DFT results

PET-OMat-S+D3(BJ) (machine-learned potential) run on AgZn2GaSe4 [#121], under uniaxial strain of +1.2% in the [110] direction finished: minimum optical phonon frequency ω_min at the Γ point (imaginary modes negative) = 37.42 cm-1
r2SCAN run on Nb5Cr [Cmmm] finished: calculated density = 8.428 g/cc, ⟨dNN⟩ = 2.686 Å, lattice parameter along the a axis = 4.709 Å, unit cell dimension b = 13.34 Å, c = 3.239 Å, mean nearest-neighbour (NN) distance of niobium for a coordination number of 8 = 2.818 Å
SG4 run on Mn2FeNi [#25], P = 6 GPa finished: minimum optical phonon frequency ω_min at the Γ point (imaginary modes negative) = 152.4 cm-1
r2SCAN+SOC run on TaWGe [#129] finished: ΔHf = -0.04 eV per atom
MACE-MPA-0 (machine-learned potential) run on CaAg2GeSi [#107] finished: minimum optical phonon frequency ω_min at the Γ point (imaginary modes negative) = 62.73 cm-1
LDA run on Sc3Pd2Mg3Si [#189] finished: atomic volume = 18.2 Å3/atom
r2SCAN+SOC run on SrAl2P2 [#166] finished: computed Eg = 0.33 eV
HSE06 run on Sb3Al2N5 [I-4m2] finished: minimum optical phonon frequency ω_min at the Γ point (imaginary modes negative) = -41.22 cm-1
PBEsol run on RbBe2F5 [#5], +4.5% shear deformation between [001] and [010] (remark: without LO-TO splitting) finished: top zone-centre optical mode = 951 cm-1
r2SCAN run on CaCo2Si2 [#139], (001) in-plane biaxial strain of +2.4%, no out-of-plane cell relaxation finished: minimum optical phonon frequency ω_min at the Γ point (imaginary modes negative) = 198.5 cm-1
PBEsol run on PbRuF6 [#148], at the lattice parameters of PbMnF6 finished: magnetic moment per atom = 0.25 μB/atom
SevenNet-l3i5 (machine-learned potential) run on Ru4Zn2SnGe [#123] finished: elastic stiffness c44 = 42.89 GPa, ν_VRH = 0.404, longitudinal sound speed in the polycrystalline material = 4.847 km/s, vt (polycrystal) = 1.943 km/s, θD from elastic constants = 268.6 K